DFT results

| Compound | Case | Functional | Remark | Energy of the final state with respect to the neutral dangling bond plus free H₂O [eV] |
|---|---|---|---|---|
| Ga DB backed by three N atoms near the GaN(0001)/HfO₂ interface | 0.7 Å into the GaN from interface 1, the Ga face, (0001), of GaN against HfO2, total charge 0, reaction: Ga• + H2O → Ga-OH + H | r2SCAN+rVV10 | one path at one site in one model; the end was held apart, and is no minimum; the released atom ends up bonded, not free; not checked against measurements | -0.07 |